Computed values

Crystal	System	Theory	Remark	ΔE‡ (relative to the separated gas molecule and glass) [eV]
amorphous GeSe2	reaction Ge-Se + HF → Ge-F + H-Se of one molecule with one Ge-Se bond, mean over 3 typical bonds	rev-vdW-DF2 on r2SCAN+rVV10 geometries	barely checked against measurements; a learned potential made the glass; probably about 0.2 eV too low, to judge by coupled cluster on molecules; a higher saddle may lie on the way; at some sites it includes a lasting rearrangement of the glass	0.92